Calculations on an O atom (bonded to 3 Ga; 3.29 Å from the defect) at an O vacancy holding one H (charge +1; as H on metal; the missing O was bonded to 1 Ga and 2 Zn; nearest metals Zn at 2.1 Å, Ga at 2.2 Å, Zn at 2.5 Å, Zn at 3.3 Å and Ga at 3.8 Å) in amorphous InGaZnO4 of low density (5.53 g/cm³) with HSE06 on r²SCAN geometries (remark: such values missed their lab check; a learned potential made the glass; includes a lasting rearrangement of the glass) yield a quadrupole coupling C_Q of ¹⁷O of 4.45 MHz.